Computed values

AuRhS2 (P2/c, No. 13) by DFT-r2SCAN => ΔE(VB1–VB2) 0.79 eV
AgBi3O4Cl2 (Amm2, No. 38) by DFT-r2SCAN => ΔE(VB1–VB2) 0.21 eV
Li2GeTeO6 (R3, No. 146) by DFT-r2SCAN => ΔE(VB1–VB2) 0.01 eV
RbSeBr3 (P1, No. 1) by r²SCAN+rVV10 => ΔE(VB1–VB2) 0.12 eV
C11H15N3O4S (P-1, No. 2) by r²SCAN+rVV10 => ΔE(VB1–VB2) 0.01 eV
CsDySnI6 (P312, No. 149) by r²SCAN+rVV10 => ΔE(VB1–VB2) 0.78 eV
C12H26S2 (P-1, No. 2) by r²SCAN+rVV10 => ΔE(VB1–VB2) 0.49 eV
RbAcCr2O8 (P-3m1, No. 164) by DFT-r2SCAN => ΔE(VB1–VB2) 0.00 eV
Cs2BeTe2 (Ibam, No. 72) by r²SCAN+rVV10 => ΔE(VB1–VB2) 0.09 eV
BaTcO4Cl (C2/m) by DFT-r2SCAN => ΔE(VB1–VB2) 0.15 eV
CsAuCl2 (P63/mmc, No. 194) by r²SCAN+rVV10 => ΔE(VB1–VB2) 0.00 eV
PbSe (P63mc, No. 186) by r²SCAN+rVV10 => ΔE(VB1–VB2) 1.43 eV
Bi3GaSb2O11 (Pc, No. 7) by DFT-r2SCAN => ΔE(VB1–VB2) 0.00 eV
Na2InCl5 (Cmcm, No. 63) by r²SCAN+rVV10 => ΔE(VB1–VB2) 0.11 eV
CsCu2F7 (C2/c, No. 15) by DFT-r2SCAN => ΔE(VB1–VB2) 0.00 eV
C14H20FNOS (P21, No. 4) by r²SCAN+rVV10 => ΔE(VB1–VB2) 0.00 eV